Formula  System  Theory  Remark  C 1s BE (vs. E_vac of the adsorbate-free surface, one-point calibration to experiment) [eV]
amorphous SiO2 surface at a coverage of 4.1 OH per nm²  C atom (in C7H20NSi, which has no bond to the surface; bonded to 3 H and Si; one of 3 alike) of reacted SiMe3(NEt2) (turned into C7H20NSi (with H from the slab, with no bond to the surface)), coverage 0.69 per nm²  PBEsol ΔSCF on r2SCAN+rVV10 geometries  its lab check passed, but had no case like this; one small patch, and a learned potential made the glass; the surface is metastable, as it has a lower form; other products may be lower  290.03